Calculated properties

[r2SCAN meta-GGA] cubic Na2TeBr6 (Fm-3m, cubic): density = 3.611 g/cm³, mean distance to the nearest neighbour = 2.933 Å, lattice constant a = 10.63 Å, mean distance from the Na site to its 12 nearest neighbours = 3.758 Å
[vdW-DF2] 2H-SiC, -4.5% uniaxial strain along [0001], other dimensions held: computed smallest direct gap = 3.929 eV [lab value: unstrained SiC (cubic, F-43m): smallest direct gap = 6.0 eV (300 K)]
[r2SCAN meta-GGA] Tl3PO4 (P63): volume = 20.0 Å³/atom
[OFR2] monoclinic ordered AgGaS1.5Te0.5 (C2, monoclinic), -1.5% biaxial strain in the (010) plane: computed band gap = 1.00 eV